Simulation summary

* pristine Cu(111), surface Cu atom (bonded to H and 9 Cu, and to Si of the adsorbate; 0.1 Å above the adsorbate-free surface's top heavy atom) beside reacted SiH3(NiPr2) (split into C6H16NSi (on Cu) and H (on Cu)), coverage 1.14 × 10¹⁴ cm⁻²: r2SCAN ΔSCF on r2SCAN+rVV10 geometries (remark: its lab check passed, but had no case like this; other products may be lower) BE(Cu 2p3/2) relative to the Fermi edge with single-line experimental calibration 933.13 eV, Cu 2p3/2 CLS relative to the substrate component 0.33 eV, initial-state component of the Cu 2p3/2 binding energy shift with respect to the substrate line 0.44 eV, relaxation contribution to the Cu 2p3/2 chemical shift with respect to the substrate peak -0.11 eV